Simulation summary

crystal; case; functional; remark; passivation energy ΔE_pass w.r.t. molecular H2 at EF − E_VBM = Eg/2 in GaN (< 0 if exothermic) [eV]
Ga vacancy with added H near the interface of pseudomorphic Al0.25Ga0.75N on GaN(0001); 4.2 Å into the Al0.25Ga0.75N from interface 1, the Ga face, (0001), of GaN against Al0.25Ga0.75N; HISS; "one site in one model; not checked against measurements"; -2.75